Simulation summary

[HSE06] monoclinic RbGd3O4F2 (P21/m): theoretical minimum direct energy gap = 4.93 eV, mass density = 6.73 g/cm³